Simulation summary

tetragonal Ti2CS2 (I4/mmm, tetragonal) by GGA-PBE (remark: doubtful: it includes the strain energy of another functional's geometry) => enthalpy of formation -0.74 eV per atom
rhombohedral In2Ga2N3As (R3m, rhombohedral) by r²SCAN => enthalpy of formation -0.14 eV per atom